Computed values

TASK gives orthorhombic Ti₂SnO₅ in No. 63 a computed TASK lowest direct band gap minus fundamental band gap of 0.31 eV.

TASK gives orthorhombic SrHfSnS₄ in No. 62 a computed TASK lowest direct band gap minus fundamental band gap of 0.00 eV.

TASK gives TiSeS2 in P21/m a computed TASK lowest direct band gap minus fundamental band gap of 0.12 eV.

TASK gives monoclinic Li₃MgGeP₃ in No. 9 a computed TASK lowest direct band gap minus fundamental band gap of 0.09 eV.

TASK predicts that InSn2SbO8 in C2/m has a computed TASK lowest direct band gap minus fundamental band gap of 0.00 eV.

TASK gives cubic GeTe in Fm-3m a computed TASK lowest direct band gap minus fundamental band gap of 0.00 eV.

TASK predicts that orthorhombic Ba₃Ti₂O₇ in No. 42 has a computed TASK lowest direct band gap minus fundamental band gap of 0.18 eV.

TASK predicts that rhombohedral ErCoH₆ in No. 166 (remark: 4f levels left out) has a computed TASK lowest direct band gap minus fundamental band gap of 0.02 eV.

TASK predicts that ZnAuPS4 in I-4 has a computed TASK lowest direct band gap minus fundamental band gap of 0.38 eV.

TASK gives ilmenite-type TiSnO₃ in No. 148 a computed TASK lowest direct band gap minus fundamental band gap of 0.30 eV.

TASK gives cubic GeSi₄S₆ in No. 216 a computed TASK lowest direct band gap minus fundamental band gap of 0.00 eV.

TASK gives trigonal GeSiAs₂ in No. 156 a computed TASK lowest direct band gap minus fundamental band gap of 0.83 eV.

TASK predicts that cubic Ge₄CO₆ in No. 216 has a computed TASK lowest direct band gap minus fundamental band gap of 0.00 eV.

TASK gives tetragonal Ca₂BeH₂F₄ in No. 121 a computed TASK lowest direct band gap minus fundamental band gap of 0.04 eV.

TASK gives β-gallium monosulfide in No. 194 a computed TASK lowest direct band gap minus fundamental band gap of 0.49 eV.

TASK predicts that In2Se3 in P63mc has a computed TASK lowest direct band gap minus fundamental band gap of 0.28 eV.

TASK gives Ga2TeSe in P63mc a computed TASK lowest direct band gap minus fundamental band gap of 0.00 eV.

TASK gives monoclinic AgGaSeS in No. 9 a computed TASK lowest direct band gap minus fundamental band gap of 0.00 eV.

TASK predicts that tetragonal AgCuIn₂S₄ in No. 82 has a computed TASK lowest direct band gap minus fundamental band gap of 0.00 eV.

TASK gives trigonal NaCaMgSbTe in No. 156 a computed TASK lowest direct band gap minus fundamental band gap of 0.66 eV.

TASK predicts that orthorhombic In₅As₃Se₃ in No. 25 has a computed TASK lowest direct band gap minus fundamental band gap of 0.00 eV.

TASK gives orthorhombic ZnSnO₂ in No. 29 a computed TASK lowest direct band gap minus fundamental band gap of 0.02 eV.

TASK predicts that rhombohedral InO(NO₃) in No. 148 has a computed TASK lowest direct band gap minus fundamental band gap of 0.04 eV.

TASK gives orthorhombic BeGeN₂ in No. 26 a computed TASK lowest direct band gap minus fundamental band gap of 0.00 eV.

TASK gives tetragonal Rb₂TiAl₂P₄ in No. 132 a computed TASK lowest direct band gap minus fundamental band gap of 0.09 eV.

TASK gives SnGe2O6 in P42/mnm a computed TASK lowest direct band gap minus fundamental band gap of 0.00 eV.

TASK gives rhombohedral ErIrH₆ in No. 166 (remark: 4f levels left out) a computed TASK lowest direct band gap minus fundamental band gap of 1.00 eV.

TASK predicts that HfZr5N8 in R-3m has a computed TASK lowest direct band gap minus fundamental band gap of 0.20 eV.

TASK gives Li2Be5P4 in P-42m a computed TASK lowest direct band gap minus fundamental band gap of 0.00 eV.

TASK gives monoclinic Cd₂Zn₃InGa₄As₅S₅ in No. 6 a computed TASK lowest direct band gap minus fundamental band gap of 0.00 eV.

TASK predicts that BeP2 in P21/c has a computed TASK lowest direct band gap minus fundamental band gap of 0.04 eV.

TASK predicts that rhombohedral NaAgTa₂O₆ in No. 146 has a computed TASK lowest direct band gap minus fundamental band gap of 0.03 eV.